Si(100)-(2×1), with one NH2 and one H on each dimer, and every NH2 on the same side of the row, recoil ejection of H from the surface, kick along the outward normal to the H atom, which has 1 H-N bond to the surface and is outermost, 1.18 nm² cell at 0 K | r2SCAN | bond length d_H–N to the substrate before the impulse 1.02 Å | Bader partial charge on the recoil hydrogen atom before it is kicked 0.44 e | average QTAIM charge of the N atoms directly bonded to it before the impulse -1.61 e